DFT results

At the r²SCAN-D4/SMD//B3LYP-D4 level, the oxidation of the Si-Si bond in the silicon cluster model Si(SiH3)(OH)2-SiH3 by aqueous H2O2/HCl (3 further explicit waters, etchant at 1 mol/L, its parts already together, multistep oxidation) (remark: this method missed its lab check) shows an effective activation Gibbs energy at 25 °C (maximum rise above the lowest preceding minimum, reactants included) of 51.8 kJ/mol and a lg(k/s⁻¹) per bond from Eyring theory at 25 °C and c(preassociated etchant) = 1 mol/L of 3.7.